First-principles data

fluorinated bixbyite Y2O3(111), with 3.1 bridging F per nm², C atom (in C5HF6O2; bonded to O and 2 C; one of 2 alike) of reacted hexafluoroacetylacetone (enol) (split into C5HF6O2 (on Y) and H (on O)), coverage 0.52 per nm² by r2SCAN ΔSCF on r2SCAN+rVV10 geometries (remark: not checked against measurements; other products may be lower) => initial-state part of the C 1s shift (relative to C bonded to O and 2 C in gaseous Hhfac, a mean over 2 such atoms) -0.48 eV